Computed values

Within r²SCAN, Mn7Ni2Sb8 [Cm] is found to have a ΔHf of -0.18 eV/atom.